Simulation summary

O vacancy with 2 added H atoms near the amorphous HfO2/amorphous InGa3Zn2O8 interface (2.5 Å into the amorphous InGa3Zn2O8 from interface 1) was studied in DFT-HSE06 (remark: one site in one model; one charge is only metastable; the glass itself may hold the carrier; includes a wider rearrangement of the stack; this method missed its lab check), where its transition level above valence band of amorphous InGa3Zn2O8 (+2/0) equals 3.68 eV.
Within transition-state theory on rev-vdW-DF2//r2SCAN+rVV10, RuO4 adsorbed on a full inhibitor layer of aniline (bound by aniline → C6H6N* + ½ H2; 5.4 per nm²), less one molecule per cell, on pristine Cu(111) (1.48 nm² cell) (remark: not checked against measurements; it binds more strongly between the inhibitors; the adsorbed precursor is ionized, so this holds only at about one per cell; with estimated vibrations) is found to have a Arrhenius activation energy of molecular desorption (250 °C) of 0.42 eV, a log10 of the rate constant of molecular desorption in s⁻¹ (150 °C) of 10.4, a log10 of the rate constant of molecular desorption in s⁻¹ (250 °C) of 11.4 and a log10 of the rate constant of molecular desorption in s⁻¹ (350 °C) of 12.0.